Simulation summary

NbRh₅ [Cmmm], +1.2% biaxial strain parallel to (001)
functional: MS1
near-Fermi-level density of states (DOS, window half-width ≈ 0.2 eV): 0.710 states/eV per atom

N₂NbTi [Pmm2]
functional: TM
near-Fermi-level density of states (DOS, window half-width ≈ 0.2 eV): 0.625 states/eV per atom
avg. Fermi velocity vF: 2.785 10⁵ m/s

ordered Zr₂BTe₀.₅Se₀.₅ [P6̄m2], lattice fixed to that of Zr₄C₂TeSe
functional: HISS
near-Fermi-level density of states (DOS, window half-width ≈ 0.2 eV): 0.362 states/eV per atom

FeOPdTe [P4/nmm]
functional: DFT-PBEsol
near-Fermi-level density of states (DOS, window half-width ≈ 0.2 eV): 0.796 states/eV per atom
near-EF spin polarization: -37.91 %
Voigt–Reuss–Hill shear modulus: 35.11 GPa
E_VRH: 95.55 GPa
elastic constant C11: 254.2 GPa
elastic constant C12: 164.1 GPa

MgAgZn2 [I4/mmm]
functional: DFT-HSE06
near-Fermi-level density of states (DOS, window half-width ≈ 0.2 eV): 0.234 states/eV per atom
avg. Fermi velocity vF: 11.34 10⁵ m/s

CdSe [Fm-3m]
functional: PBEsol+SOC
near-Fermi-level density of states (DOS, window half-width ≈ 0.2 eV): 0.325 states/eV per atom
avg. Fermi velocity vF: 3.876 10⁵ m/s

AlCuPdRh [F4̄3m], +1% biaxial strain parallel to (111)
functional: DFT-HSE06
near-Fermi-level density of states (DOS, window half-width ≈ 0.2 eV): 0.161 states/eV per atom
avg. Fermi velocity vF: 10.03 10⁵ m/s
E(ε) − E(0): 2.721 meV per atom
mean in-plane normal stress in the tension-positive convention: 3.263 GPa

SrPdSb [P63/mmc]
functional: BEEF-vdW
near-Fermi-level density of states (DOS, window half-width ≈ 0.2 eV): 0.871 states/eV per atom